First-principles data

At the r2SCAN+rVV10 level, the reaction P=O + H2O → P(OH)-OH of one molecule with one P=O bond in P-doped silica glass (PSG, atomic P/Si = 1/8, Si32P4O74 supercell) (at one 1.45 Å bond picked as typical, with the attacked P bonded to O at 1.45, O at 1.57, O at 1.57 and O at 1.58 Å, and the double bond's O to 1 P, at the transition state) (remark: the glass is a bond-switching model) shows an imaginary frequency (rest of the glass fixed) of 984 cm-1, a distance from the attacked P to the double bond's O of 1.54 Å, a separation between the P under attack and the incoming molecule's O of 2.03 Å, a d(O_molecule–H_transferred) of 1.31 Å and a distance from the double bond's O to the transferred H of 1.14 Å. According to r2SCAN+rVV10, the reaction Si-H + HF → Si-F + H2 of one molecule with one Si-H bond in a-SiN:H with 20 at.% H (Si44N62H26 model) (at one 1.49 Å bond picked as typical, with the attacked Si bonded to 1 H and 3 N, and the leaving H to 1 Si, at the transition state) (remark: the glass is a bond-switching model) has an imaginary frequency (rest of the glass fixed) of 762 cm-1, a Si–H distance (attacked atom to leaving atom) of 1.78 Å, a separation between the Si under attack and the incoming molecule's F of 2.08 Å, a d(F_molecule–H_transferred) of 1.31 Å and an interatomic distance from the departing H to the transferring H of 0.89 Å. At the r2SCAN+rVV10 level, the reaction Si-N + HF → Si-F + H-N of one molecule with one Si-N bond in a-Si2N2O (at one 1.75 Å bond picked as typical, with the attacked Si bonded to 1 O and 3 N, and the leaving N to 3 Si at angles of 87° and 134° to the bond, at the transition state) (remark: a learned potential made the glass; other bonds change too; the highest of 3 saddles) shows an imaginary frequency (rest of the glass fixed) of 711 cm-1, a Si–N distance (attacked atom to leaving atom) of 1.80 Å, a separation between the Si under attack and the incoming molecule's F of 2.57 Å, a d(F_molecule–H_transferred) of 1.14 Å and a r(leaving N···transferred H) of 1.41 Å. At the r2SCAN+rVV10 level, the reaction Si-C + H2O → Si-OH + H-C of one molecule with one Si-C bond in organosilicate glass (SiCOH) with CH2 as a quarter of its bridges (modelled as Si32C16O48H32) (at one 1.86 Å bond picked for a low transition state, with the attacked Si bonded to 3 O and 1 C, and the leaving C to 2 H and 2 Si at angles of 110°, 110° and 112° to the bond, at the transition state) (remark: the glass is a bond-switching model) shows an imaginary frequency (rest of the glass fixed) of 1096 cm-1, a Si–C distance (attacked atom to leaving atom) of 2.28 Å, a separation between the Si under attack and the incoming molecule's O of 1.78 Å, a d(O_molecule–H_transferred) of 1.13 Å and a r(leaving C···transferred H) of 1.47 Å. At the r2SCAN+rVV10 level, the reaction Si-O + CH3OH → Si-OCH3 + H-O of one molecule with one Si-O bond in organosilicate glass (SiCOH) with two methyl groups to three Si (modelled as Si27C18O45H54) (at one 1.62 Å bond picked as typical, with the attacked Si bonded to 4 O, and the leaving O to 2 Si at an angle of 139° to the bond, at the transition state) (remark: the glass is a bond-switching model) shows an imaginary frequency (rest of the glass fixed) of 697 cm-1, a Si–O distance (attacked atom to leaving atom) of 1.95 Å, a separation between the Si under attack and the incoming molecule's O of 1.81 Å, a d(O_molecule–H_transferred) of 1.20 Å and a r(leaving O···transferred H) of 1.20 Å. At the r2SCAN+rVV10 level, the reaction Si-O + H2O → Si-OH + H-O of one molecule with one Si-O bond in densified amorphous SiO2 (at one 1.64 Å bond picked for a low product, with the attacked Si bonded to 4 O, and the leaving O to 2 Si at an angle of 123° to the bond, at the transition state) (remark: the glass is a bond-switching model) shows an imaginary frequency (rest of the glass fixed) of 565 cm-1, a Si–O distance (attacked atom to leaving atom) of 1.95 Å, a separation between the Si under attack and the incoming molecule's O of 1.75 Å, a d(O_molecule–H_transferred) of 1.33 Å and a r(leaving O···transferred H) of 1.10 Å. According to r2SCAN+rVV10, the reaction Si-C + H2O → Si-OH + H-C of one molecule with one Si-C bond in hydrogenated a-SiCN containing 39 atom % H (Si36N22C28H54 supercell) (at one 1.9 Å bond picked as typical, with the attacked Si bonded to 1 N and 3 C, and the leaving C to 1 H and 3 Si at angles of 104°, 110° and 121° to the bond, at the transition state) (remark: the glass is a bond-switching model) has an imaginary frequency (rest of the glass fixed) of 545 cm-1, a Si–C distance (attacked atom to leaving atom) of 2.25 Å, a separation between the Si under attack and the incoming molecule's O of 1.81 Å, a d(O_molecule–H_transferred) of 1.48 Å and a r(leaving C···transferred H) of 1.22 Å. According to r2SCAN+rVV10, the reaction Si-F + HCl → Si-Cl + HF of one molecule with one Si-F bond in fluorosilicate glass (SiOF) with 7% F (modelled as Si36F8O68) (at one 1.57 Å bond picked as typical, with the attacked Si bonded to 1 F and 3 O, and the leaving F to 1 Si, at the transition state) (remark: the glass is a bond-switching model) has an imaginary frequency (rest of the glass fixed) of 465 cm-1, a Si–F distance (attacked atom to leaving atom) of 1.84 Å, a separation between the Si under attack and the incoming molecule's Cl of 2.35 Å, a d(Cl_molecule–H_transferred) of 1.49 Å and a r(leaving F···transferred H) of 1.21 Å.